DFT results

- SnPuHgCl6 (#149): r²SCAN+rVV10 nearest neighbours (Pu–Cl) 2.72 Å, nearest neighbours (Sn–Cl) 2.82 Å, nearest neighbours (Hg–Cl) 2.99 Å